Calculated properties

Formula, Symmetry, Case, Method, Remark, Result
wurtzite AlN, P63mc, "Os on Al's site, charge 0, spin 1/2, about Cs symmetry, nucleus: Os with 4 N at 2.00 to 2.14 Å, part of the defect and with the most spin", DD-PBE0 on HSE06 geometries, "transition-metal guests' couplings missed their lab check; the orbital term is left out, and may be large; the isotropic part lacks core polarization", Os-189 anisotropic HFCC b (A∥ = a + 2b) 82.5 MHz
Si at the Σ7 (321)[-111] symmetric tilt grain boundary in bcc W, -, "substituting for W, 2.66 solute atoms per nm²", DFT-r2SCAN, -, "smallest distance between an silicon atom and any tungsten atom 2.50 Å; Bader partial charge on the Si solute -0.49 e; grain boundary expansion relative to the clean boundary, measured along the boundary normal -0.14 Å"
wurtzite gallium nitride, -, "Tc-on-Ga substitution, charge +1, spin 1/2, about Cs symmetry, nucleus: Tc with 4 N at 1.92 to 2.01 Å, part of the defect and with the most spin", r²SCAN on HSE06 geometries, -, net unpaired spin inside the atomic Voronoi polyhedron 0.758 electrons
vapor-phase ligand metathesis of MoO2(CH3)Cl with Al(CH3)3 giving MoO2(CH3)2 and Al(CH3)2Cl, -, -, ωB97X-D3(BJ), -, d(Mo-Cl) for the reacting bond of reactant 1 2.25 Å; BO_Mayer(Mo–Cl) of the reacting bond in reactant 1 0.98; atomic charge of Mo in the first reactant from Hirshfeld population analysis 0.89 e; length of the aluminum–carbon bond that reacts in the second reactant 1.96 Å; Al–C Mayer bond order in the second reactant (reacting bond) 1.05; charge on the aluminum centre in the second reactant by Hirshfeld partitioning 0.59 e